Computed values

r2SCAN+rVV10 predicts that the (0 1 0) BaNiO2 surface (space group Cmcm) (treated as non-magnetic) has an IP of 2.39 eV. r2SCAN+rVV10 gives In3S12Sc7 (space group P21/m) a volume of 22.2 Å³ per atom. r2SCAN gives F3GaRb (space group P4/nmm) a mass density of 4.20 g/cm^3, an energy relative to competing phases of 96 meV per atom and a cohesive energy of the solid of 3.99 eV per atom. r2SCAN+rVV10 predicts that pyrochlore Dy2Hf2O7 has a formation energy per atom of -3.92 eV per atom.